DFT results

Crystal  Symmetry  System  Functional  Remark  Result
orthorhombic B1 Ni2  Pnma  neutral vacancy on the nickel sublattice (15-fold site), calculated in a cell of 24 atoms  DFT-r2SCAN  -  mean outward shift of the defect site's first shell of neighbours 0.004 Å; largest shift of a host atom 0.177 Å
Ba3ScPb2O9  P-3m1  neutral Ba vacancy (site 2 of 2), 30-atom cell  DFT-r2SCAN  -  mean outward shift of the defect site's first shell of neighbours 0.082 Å; largest shift of a host atom 0.174 Å
tetragonal Co1 In3 Pd12  P4/mmm  neutral vacancy on the indium sublattice (site 1 of 2), calculated in a cell of 32 atoms  DFT-PBEsol  -  mean outward shift of the defect site's first shell of neighbours -0.042 Å; largest shift of a host atom 0.073 Å
rhombohedral C7 Nb1 Zr6  R-3m  neutral vacancy on the zirconium sublattice (site 1 of 3), calculated in a cell of 42 atoms  DFT-r2SCAN  doubtful: the cell's symmetry or starting geometry may have kept it from a lower structure  mean outward shift of the defect site's first shell of neighbours 0.140 Å; largest shift of a host atom 0.144 Å
monoclinic Al1 Ga4 In1 Sb6  P2  neutral vacancy on the antimony sublattice (next to 1 Al, 2 Ga and 1 In), calculated in a cell of 24 atoms  DFT-r2SCAN  -  mean outward shift of the defect site's first shell of neighbours -0.226 Å; largest shift of a host atom 1.067 Å
Ga8AsSb7  Amm2  neutral As-on-Sb antisite (site 1 of 4), 32-atom cell  DFT-r2SCAN  -  mean outward shift of the defect site's first shell of neighbours -0.132 Å; largest shift of a host atom 0.145 Å
V2FeIr9  P4/mmm  neutral Ir vacancy (site 1 of 4), 48-atom cell  DFT-PBEsol  not the ground state  mean outward shift of the defect site's first shell of neighbours -0.024 Å; largest shift of a host atom 0.035 Å
monoclinic Cs1 Cu2 Sc3 Te6  C2/m  neutral vacancy on the tellurium sublattice (next to 4 Sc), calculated in a cell of 36 atoms  DFT-r2SCAN  -  mean outward shift of the defect site's first shell of neighbours 0.130 Å; largest shift of a host atom 0.162 Å
Ca5InGa2  Fmmm  neutral Ca-on-Ga antisite, 32-atom cell  DFT-r2SCAN  doubtful: the result may have an error that comes from the set-up or the analysis  mean outward shift of the defect site's first shell of neighbours -0.106 Å
monoclinic Fe5 Pd1 Pt4  C2/m  neutral platinum-on-iron antisite (site 2 of 3), calculated in a cell of 30 atoms  DFT-PBEsol  -  mean outward shift of the defect site's first shell of neighbours 0.029 Å; largest shift of a host atom 0.063 Å
tetragonal Fe3 Ir1 Si4 Sr4  P-4m2  neutral vacancy on the iron sublattice (site 1 of 3), calculated in a cell of 24 atoms  DFT-r2SCAN  -  mean outward shift of the defect site's first shell of neighbours -0.076 Å; largest shift of a host atom 0.088 Å
cubic Hf3 N4 Sc1  Pm-3m  neutral vacancy on the hafnium sublattice, calculated in a cell of 32 atoms  DFT-r2SCAN  -  mean outward shift of the defect site's first shell of neighbours 0.087 Å; largest shift of a host atom 0.104 Å
orthorhombic Cu1 Pd1 Sc1  Cmcm  neutral vacancy on the palladium sublattice, calculated in a cell of 36 atoms  DFT-r2SCAN  -  mean outward shift of the defect site's first shell of neighbours -0.023 Å; largest shift of a host atom 0.205 Å
trigonal Bi1 Sb5 Se2 Te7  P3m1  neutral tellurium-on-antimony antisite (site 4 of 5), calculated in a cell of 45 atoms  r2SCAN+D3(BJ)  -  mean outward shift of the defect site's first shell of neighbours 0.010 Å; largest shift of a host atom 0.056 Å
cubic I6 Mn1 Rb2  Fm-3m  neutral vacancy on the iodine sublattice, calculated in a cell of 36 atoms  DFT-r2SCAN  -  mean outward shift of the defect site's first shell of neighbours 0.172 Å; largest shift of a host atom 0.282 Å
tetragonal Mg2 Rh2 Zn1  P4/mbm  neutral vacancy on the zinc sublattice, calculated in a cell of 40 atoms  DFT-r2SCAN  -  mean outward shift of the defect site's first shell of neighbours -0.111 Å; largest shift of a host atom 0.128 Å